zirconium cobalt silicide (ZrCoSi) [Pnma]
functional: DFT-r2SCAN
rms displacement along one axis at 0 K (Zr): 0.035 Å
rms displacement along one axis at 0 K (Co): 0.040 Å
rms displacement along one axis at 0 K (Si): 0.045 Å

Cs3P6N11 [P4_132]
functional: DFT-r2SCAN
rms displacement along one axis at 0 K (Cs): 0.045 Å
rms displacement along one axis at 0 K (P): 0.038 Å
rms displacement along one axis at 0 K (N): 0.052 Å

BaSeS3 [Pnma]
functional: r2SCAN+rVV10
rms displacement along one axis at 0 K (Ba): 0.043 Å
rms displacement along one axis at 0 K (Se): 0.043 Å
rms displacement along one axis at 0 K (S): 0.059 Å

terbium indium nitride (Tb3InN) [Pm-3m]
functional: DFT-r2SCAN
rms displacement along one axis at 0 K (Tb): 0.034 Å
rms displacement along one axis at 0 K (In): 0.038 Å
rms displacement along one axis at 0 K (N): 0.056 Å

zinc cobalt fluoride (ZnCo2F6) [P-31m]
functional: r2SCAN+U
rms displacement along one axis at 0 K (Zn): 0.041 Å
rms displacement along one axis at 0 K (Co): 0.042 Å
rms displacement along one axis at 0 K (F): 0.061 Å

Ba3SiS5 [I4/mcm]
functional: r2SCAN+rVV10
rms displacement along one axis at 0 K (Ba): 0.041 Å
rms displacement along one axis at 0 K (Si): 0.048 Å
rms displacement along one axis at 0 K (S): 0.059 Å

α-Sr2Cu(BO3)2
functional: DFT-r2SCAN
rms displacement along one axis at 0 K (Sr): 0.041 Å
rms displacement along one axis at 0 K (Cu): 0.040 Å
rms displacement along one axis at 0 K (B): 0.054 Å
rms displacement along one axis at 0 K (O): 0.060 Å

CaMg2AsP [P3m1]
functional: DFT-r2SCAN
rms displacement along one axis at 0 K (Ca): 0.053 Å
rms displacement along one axis at 0 K (Mg): 0.057 Å
rms displacement along one axis at 0 K (As): 0.041 Å
rms displacement along one axis at 0 K (P): 0.051 Å